DFT results

We ran r²SCAN+rVV10 on monoclinic Sn₂P₂BrCl [P2₁] and found that its calculated band gap is 1.0 eV.
When monoclinic Ca₂Pt₂Si [C2/c] is calculated with DFT (PBEsol), the volume is 20 Å³/atom.
When Ti2TaCu2 [I4/mmm] is calculated with r²SCAN+rVV10, the net magnetic moment is 0.0 μB/atom.
When orthorhombic BiMoSbO₆ [Pca2₁] is calculated with r2SCAN meta-GGA, the static dielectric constant is 28.
When pyrochlore-type La₂Zr₂O₇ is calculated with r2SCAN meta-GGA, the density is 6.01 g/cm³, the energy above competing phases is -57 meV/atom and the cohesive energy is 7.36 eV/atom. In experiments on it, the density is 6.05 g/cm³.
We ran r²SCAN+rVV10 on rhombohedral AuCrSe₂ [R3̄m] and found that its density is 7.66 g/cm³ and its cohesive energy is 3.77 eV/atom.
We ran HSE06 hybrid DFT on cubic MgOsZnH₆ [F4̄3m] and found that its calculated least direct gap is 4.36 eV.
We ran DFT (PBEsol) on tetragonal SrRu₂Ge₂ [I4/mmm] and found that its logarithmic mean energy of the phonons that couple is 14.8 meV and its product of λ and the phonons' mean square energy is 73 meV².
When orthorhombic Ba₂ZnBi₂ [Ibam] is calculated with PET-OMAD, Reuss's bound at 300 K (on a structure that the potential relaxed and DFT didn't), the Reuss bulk modulus at 300 K by a learned potential is 26 GPa.
We ran a learned potential, quasi-harmonic to first order, on a structure that the potential relaxed and DFT didn't on cubic TaOsSb [F4̄3m] and found that its thermal expansion along c at 300 K by a learned potential is 5.1 10⁻⁶/K.
We ran DFT (PBEsol) on trigonal LiSn₆Te₂ [P3̄m1] and found that its net magnetic moment is 0.0 μB/atom.
We ran a constant relaxation time in r²SCAN with spin-orbit coupling on cubic LiTb₃SnTe₃ [Pm3̄m] (temperature: 300) and found that its Seebeck coefficient without doping at 300 K is -7 μV/K.